First-principles data

defect chalcopyrite zinc indium selenide; HSE06 with spin-orbit coupling; difference between the direct and fundamental band gaps (HSE06+SOC): 0.00 eV; spin–orbit lowering of the HSE06 gap Eg: 0.14 eV
CsTe2O6 (space group #166); HSE06 with spin-orbit coupling; difference between the direct and fundamental band gaps (HSE06+SOC): 0.02 eV; spin–orbit lowering of the HSE06 gap Eg: 0.00 eV
hashemite (barium chromate); HSE06 with spin-orbit coupling; difference between the direct and fundamental band gaps (HSE06+SOC): 0.02 eV; spin–orbit lowering of the HSE06 gap Eg: 0.00 eV
MgSiO3 (space group Pbca); HSE06 with spin-orbit coupling; difference between the direct and fundamental band gaps (HSE06+SOC): 0.00 eV; spin–orbit lowering of the HSE06 gap Eg: 0.00 eV
As2TeS2 (space group #166); HSE06 with spin-orbit coupling; difference between the direct and fundamental band gaps (HSE06+SOC): 0.00 eV; spin–orbit lowering of the HSE06 gap Eg: 0.09 eV
KGaTe2 (space group I-42d); HSE06 with spin-orbit coupling; difference between the direct and fundamental band gaps (HSE06+SOC): 0.00 eV; spin–orbit lowering of the HSE06 gap Eg: 0.15 eV
CuPt-ordered Ga0.5Al0.5As; HSE06 with spin-orbit coupling; difference between the direct and fundamental band gaps (HSE06+SOC): 0.00 eV; spin–orbit lowering of the HSE06 gap Eg: 0.11 eV
Cs2Mg2Te3 (space group C2/m); HSE06 with spin-orbit coupling; difference between the direct and fundamental band gaps (HSE06+SOC): 0.05 eV; spin–orbit lowering of the HSE06 gap Eg: 0.09 eV